{"compound": "SbTe", "space_group": "P-3m1", "method": "Meep, on r2SCAN+D4", "wire-grid polarizer extinction ratio at 193 nm [dB]": 11.4, "WGP transmittance at 193 nm [%]": 23}
{"compound": "cubic TiSi", "space_group": "Fm-3m, No. 225", "method": "hybrid DFT (HSE06)", "calculated bandgap energy [eV]": 0.00, "measured": "TiSi (Pnma): band gap = 0 eV (metallic, no gap)"}
{"compound": "tetragonal SrCa3SiN4", "space_group": "I41/a, No. 88", "method": "hybrid DFT (HSE06)", "magnetization M [μB per atom]": 0.00}
{"compound": "Fe3GaGe2", "space_group": "P6/mmm", "method": "DFT (r2SCAN)", "volume [Å3/atom]": 14.5}
{"compound": "monoclinic Ca4PBr5", "space_group": "C2/m, No. 12", "method": "derived from AMSET without the carriers' screening of phonons (r2SCAN's bands fitted to HSE06's, with spin-orbit coupling), and from the phonons' Boltzmann equation (r2SCAN)", "figure of merit zT at 600 K and optimal electron doping, with κ_l scaled from its 300 K value": 0.2476}
{"compound": "triclinic RbAu(SO4)2", "space_group": "P-1, No. 2", "method": "HSE06+D3", "calculated minimum direct band gap [eV]": 3.79, "density [g/cm^3]": 4.59, "energy relative to competing phases [meV/atom]": -31}
{"compound": "tetragonal Ta4N5", "space_group": "I4/m, No. 87", "method": "r2SCAN, from the optical spectrum", "free-carrier plasma energy [eV]": 5.37}
{"compound": "hexagonal KNbS2", "space_group": "P63/mmc, No. 194", "method": "r2SCAN+rVV10", "formation energy from the elements [eV/atom]": -1.42}
{"compound": "cubic BaSrZrNbO6", "space_group": "F-43m, No. 216", "method": "r2SCAN, for the best-conducting or the mean polarisation", "lowest plasmon energy (best-conducting or mean polarization) [eV]": 1.64}
{"compound": "orthorhombic InAlSeS2", "space_group": "Cmc21, No. 36", "method": "hybrid DFT (HSE06)", "calculated bandgap energy [eV]": 2.54}
{"compound": "orthorhombic LaInO3", "space_group": "Pnma, No. 62", "method": "HSE06 with spin-orbit coupling where it matters, at 300 K", "m*_DOS,e (HSE06) [m_e]": 0.44}
{"compound": "orthorhombic SrTa8O14", "space_group": "Pbam, No. 55", "method": "DFT (r2SCAN)", "a-axis lattice thermal conductivity at 300 K (r2SCAN, phonon BTE) [W/m·K]": 4.03, "κ_lat,b (300 K, BTE, r2SCAN) [W/m·K]": 5.34, "lattice thermal conductivity κ_L in the c direction at 300 K from the phonon BTE with the r2SCAN functional [W/m·K]": 6.07, "phonon mean free path at 50% cumulative lattice thermal conductivity at 300 K (BTE, r2SCAN) [nm]": 58.4, "average lattice thermal conductivity κ_L at 300 K without isotope scattering (Boltzmann transport equation, r2SCAN) [W/m·K]": 5.21, "four-phonon scattering rate of heat-carrying phonons normalized to their total rate at 300 K (Boltzmann equation, r2SCAN functional) [%]": 11.8}